DFT results

[RPBE] GaScAlInN4 (Cm) (remark: doubtful): effective mass of electrons = 0.21 mₑ
[BLYP+D3(BJ)] GaAlO3 (Cm), +2% biaxial strain in the (100) plane: effective mass of electrons = 0.32 mₑ
[r²SCAN] SnGeSi2O8 (P3): effective mass of electrons = 0.64 mₑ
[r²SCAN+rVV10] CsF (Fm-3m), fixed TlF cell: effective mass of electrons = 0.51 mₑ
[PBE+D3] ordered InGa0.5Al0.5O3 (P-6m2): effective mass of electrons = 0.22 mₑ
[LDA] half-Heusler HfNiSi, -3% biaxial strain parallel to (001) (remark: doubtful): effective mass of electrons = 0.65 mₑ
[r²SCAN+D3(BJ)] ordered MoSe1.25S0.75 (Cm) (remark: doubtful): effective mass of electrons = 0.67 mₑ
[GGA-PBEsol] ordered Ge0.75Si0.25 (C2/m) (remark: doubtful: the gap is so narrow that the bands may be inverted): effective mass of electrons = 0.10 mₑ
[PBE+D3(BJ)] ordered Cd0.5Mg0.5Te (P3m1): effective mass of electrons = 0.12 mₑ
[GGA-PBE] Sn3GeSi2N8 (Pm), +3% biaxial strain in the (001) plane: effective mass of electrons = 0.23 mₑ
[GGA-PBEsol] YNbO4 (P-4m2), under 6 GPa (remark: doubtful): effective mass of electrons = 0.59 mₑ
[GFN1-xTB (tight binding)] ordered W0.25Mo0.75S2 (Pmm2), ε_biax = +1.5% in the (010) plane, all other strains zero (remark: doubtful: it relaxed to a cell whose proportions differ from the given one's by over 8%): effective mass of electrons = 0.79 mₑ
[revPBE+D3(BJ)] ordered Mg0.25Cd0.75S0.5Se0.5 (Amm2): effective mass of electrons = 0.14 mₑ
[GGA-PBE] Sn2GeSiO8 (P2/m), +4.5% biaxial strain in the (001) plane, other dimensions held: effective mass of electrons = 0.16 mₑ
[r²SCAN+D3(BJ)] RuO4 (C2/c), at 6 GPa: effective mass of electrons = 3.72 mₑ
[PBE+D3(BJ)] AuCl (P42/ncm) (remark: doubtful): effective mass of electrons = 0.81 mₑ
[GGA-PBEsol] Mg5ZnO6 (P31m), applied [11-20]–[0001] shear of +0.75%: effective mass of electrons = 0.31 mₑ
[GGA-PBE] MgSnS2, sheet, +4% uniaxial strain along a shortest lattice vector: effective mass of electrons = 0.30 mₑ
[GGA-PBEsol] Sc2GaAl3N6 (Cm): effective mass of electrons = 0.43 mₑ
[GGA-PBE] ScIn2GaO6 (R3): effective mass of electrons = 0.28 mₑ
[r²SCAN] Li8PbO6 (R-3), +0.8% uniaxial strain along [0001]: effective mass of electrons = 0.70 mₑ
[GGA-PBEsol] ordered CdS0.5Se0.25Te0.25 (Cm): effective mass of electrons = 0.07 mₑ
[PBE+D3(BJ)] ordered In0.4Al0.6As (C2), -2% biaxial strain parallel to (001): effective mass of electrons = 0.07 mₑ
[rev-vdW-DF2] ordered W0.75Mo0.25Te2 (P-6m2), +1.2% strain applied along the [11-20] axis (remark: doubtful): effective mass of electrons = 0.48 mₑ
[GGA-PBE] Mg6ZnS7 (R-3m): effective mass of electrons = 0.41 mₑ
[GGA-PBEsol] CaAl2HfO6 (Imm2), +1.2% strain applied along the [100] axis: effective mass of electrons = 1.08 mₑ
[rSCAN] Pt3CdO6 (Cmmm), on the lattice of Pt3ZnO6 (remark: doubtful): effective mass of electrons = 1.95 mₑ
[LDA] ordered In0.75Ga0.25Se (P3m1), -1% strain applied along the [11-20] axis (remark: doubtful: the gap is so narrow that the bands may be inverted): effective mass of electrons = 0.05 mₑ
[GGA-PBEsol] GaAl2As3 (Cc) (remark: doubtful): effective mass of electrons = 0.33 mₑ
[LDA] Sr3MgPtO6 (R-3c), -1.6% strain applied along the [1-100] axis (remark: doubtful): effective mass of electrons = 3.18 mₑ
[GGA-PBEsol] ordered Ge0.5Si0.5O2 (Cmmm), +2% biaxial strain parallel to (001): effective mass of electrons = 0.33 mₑ
[GGA-PBEsol] AlVO4 (P-42_1m): effective mass of electrons = 1.44 mₑ